Calculations on SbS2 (space group C2/c, monoclinic) with GGA-PBEsol yield a computed direct gap Eg,dir of 0.568 eV. Calculations on a two-dimensional crystal of GeSnSe4 with LDA yield an electron affinity χ of 5.9 eV. Calculations on 1T-TiS2 (space group P-3m1) (-1% biaxial strain in the (0001) plane) with GFN1-xTB (tight binding) (remark: doubtful: it relaxed to a cell whose proportions differ from the given one's by over 8%; without LO-TO splitting) yield a maximum zone-center phonon frequency (no LO-TO splitting) of 316 cm^-1. Calculations on VPtSi (space group F-43m) with GGA-PBE yield a mean atomic volume of 16 Å3/atom. Calculations on Ge13Si (space group R3m, rhombohedral) with GGA-PBEsol yield a mean atomic volume of 23 Å3/atom. With GGA-PBEsol, we obtain for AlBNP (space group P3m1, trigonal) (remark: without LO-TO splitting) a maximum zone-center phonon frequency (no LO-TO splitting) of 853 cm^-1. With GGA-PBEsol, we obtain for the strontium zirconium titanium oxide Sr4ZrTi3O12 (space group Pmmm, orthorhombic) (at 2 GPa) a mean atomic volume of 12 Å3/atom. Calculations on Nb2SiN (space group P4/mmm, tetragonal) (+1.5% shear strain between [110] and [001]) with r²SCAN yield a density of states within about 0.2 eV of the Fermi energy of 0.576 states/eV per atom, a mean Fermi speed of 5.818 10⁵ m/s, an energy relative to the unstrained structure of 0.749 meV/atom and a shear component of the stress tensor of 1.149 GPa. Calculations on SrAu5 intermetallic (space group P6/mmm, hexagonal) (+1.5% uniaxial strain along [0001], other dimensions held) with GGA-PBE yield a density of states within about 0.2 eV of the Fermi energy of 0.331 states/eV per atom, an energy relative to the unstrained structure of 2.388 meV/atom and a tension-positive uniaxial stress of 2.326 GPa. With BLYP, we obtain for CoAg2Al3 (space group P3m1) (spins alternating (0001) planes) a total magnetic moment per atom of 0.0 μ_B/atom. With r²SCAN+rVV10, we obtain for the lithium tantalum oxide LiTa2O5 (space group Pmmn, orthorhombic) a computed energy gap of 0.0 eV. Calculations on cubic perovskite PbMoO3 (space group Pm-3m, cubic) with SevenNet-l3i5 (machine-learned potential) yield a mean atomic volume of 14 Å3/atom.